## c-Si, (S$_\text{Si}$ + S$_\text{Si}$) complex, charge +1, spin 1/2, about D3d symmetry, nucleus: Si with 4 Si at 2.35 to 2.36 Å, 3.86 Å from the atom with the most spin, mean of 6 alike
DD-PBE0 on HSE06 geometries results
remark: probably depends on the cell's size; sensitive to the k-mesh; the isotropic part lacks core polarization
isotropic ²⁹Si hyperfine coupling a: -13.0 MHz
axial ²⁹Si hyperfine coupling b (A∥ = a + 2b): -0.38 MHz

## 4H-SiC, (Mg$_\text{Si}$ + Be$_\text{Si}$) complex, 4H polytype, charge -1, spin 1/2, on the hexagonal site of Si and the hexagonal site of Si, about C1 symmetry, nucleus: Si with 4 C at 1.84 to 1.91 Å, 1.87 Å from the atom with the most spin
DD-PBE0 on HSE06 geometries results
remark: may be spin-contaminated; the isotropic part lacks core polarization
isotropic ²⁹Si hyperfine coupling a: 26.7 MHz
axial ²⁹Si hyperfine coupling b (A∥ = a + 2b): -2.10 MHz